First-principles data

Compound	Symmetry	Case	Method	Result
C7H3Cl2NO4	P-1	-	r2SCAN+rVV10	2p-projected electron count per N site in the occupied bands 1.8; normalized first moment of the occupied N 2p projected density of states about the VBM -7.73 eV; 3p-projected electron count per Cl site in the occupied bands 5.0; normalized first moment of the occupied Cl 3p projected density of states about the VBM -2.76 eV
Y8CSe3S4	R-3m	-	HSE	theoretical band gap 0.00 eV
Rh5Zn	C2/m	-	r²SCAN	unscreened Drude plasma energy 4.70 eV; lowest of the three principal unscreened plasma energies 4.17 eV; lowest plasmon energy ħω_pl 23.58 eV; localised surface plasmon Q factor (−ε1/ε2) for 633 nm light 1.0; fraction of incident sunlight absorbed by an opaque specimen 21 %; visible light transmittance of a 10 nm film 15 %
CaYRhGe2	C2/m	-	r²SCAN	elastic constant C46 -1.1 GPa
Na3Cd2NpS6	C2/m	-	r²SCAN	magnitude of ms(Np) with SOC 2.22 Bohr magnetons
Ca4BiS2	Cmcm	-	r²SCAN	fastest spin-wave speed 32 km s⁻¹
Ca2CrRuO6	C2/m	99Ru Mössbauer spectrum	r²SCAN	Ru isomer shift relative to Ru metal 0.01 mm/s; Ru Mössbauer quadrupole coupling constant e²qQ -0.03 mm/s; principal component of the electric field gradient at the ruthenium site -0.36 ×10²¹ V/m²; η of the EFG at Ru 0.94
CdNi4O8	R-3m	-	r2SCAN+U	mean atomic volume 11.7 Å3/atom
ZnF3	Pm-3m	-	r²SCAN	mean atoms-in-molecules (AIM) charge on Zn 1.80 e; mean atoms-in-molecules (AIM) charge on F -0.60 e
BaGaSb3	Cc	-	r2SCAN+rVV10	absolute value of the nuclear quadrupole coupling constant of gallium 13.7 MHz; highest-frequency Ga NQR line 7.68 MHz
G-type Ce2Si2O7	-	-	r2SCAN+U	nearest-neighbour bond length d(Si–O) 1.61 Å; nearest-neighbour bond length d(Ce–O) 2.29 Å
C12H14N4O6	P-1	-	r2SCAN+rVV10	splitting of the top two valence bands 0.45 eV
RbK5I6	C2/m	-	r2SCAN+rVV10	principal component of the electric field gradient at the rubidium site 0.095 ×10²¹ V/m²; η of the EFG at Rb 0.04; absolute value of the nuclear quadrupole coupling constant of rubidium 0.308 MHz; highest-frequency Rb NQR line 0.154 MHz
K2FeIrO6	Fm-3m	-	r2SCAN+U	mean atomic volume 12.0 Å3/atom
TbRhSi3	I4mm	-	r²SCAN	heat of formation -0.82 eV per atom
CuCdCl4	C2/c	-	r2SCAN+rVV10	nearest-neighbour bond length d(Cu–Cl) 2.28 Å; nearest-neighbour bond length d(Cd–Cl) 2.56 Å
Sr2Rh4SbAs3	P-4m2	-	r²SCAN	D(EF) 0.52 per eV per atom
Tl2Ni3PtSe6	P-3m1	-	HSE	theoretical direct gap Eg^dir 1.34 eV; theoretical Eg^SOC 0.87 eV; theoretical direct band gap with SOC 1.31 eV
Cu2GaAlSe4	I-42m	-	r²SCAN	4p-projected electron count per Se site in the occupied bands 4.7; normalized first moment of the occupied Se 4p projected density of states about the VBM -3.99 eV
Pd8Ag	I4/mmm	-	r²SCAN	perceptual lightness L* 86; colour parameter a* 0.00; colour coordinate b* 4; CIELAB chroma C* 4
Mg3NiAu4	P4/mmm	-	r²SCAN	bulk modulus 107 GPa
C6H9IS3	P-1	-	r2SCAN+rVV10	bulk modulus 11 GPa
LiCaN	Pnma	-	r²SCAN	2p-projected electron count per N site in the occupied bands 4.9; normalized first moment of the occupied N 2p projected density of states about the VBM -0.80 eV
C34H31NO2	P1	-	r2SCAN+rVV10	electron mass 2° off the a-axis 3.2 m_e